Computed values

Calculations on a surface Hf atom (bonded to 6 O, and to F of the adsorbate; 3.3 Å below the adsorbate-free surface's top heavy atom) beside intact adsorbed BF3 on amorphous HfO2 with 6.7 OH groups/nm² (coverage 0.84 × 10¹⁴ cm⁻²) with r²SCAN+rVV10 (remark: one small patch, and a learned potential made the glass; a bond of the surface opens) yield a smallest bond length d(Hf–O) of 1.99 Å, a distance from Hf to its farthest bonded O neighbor of 2.32 Å and a hafnium–fluorine bond distance to the adsorbate of 2.28 Å.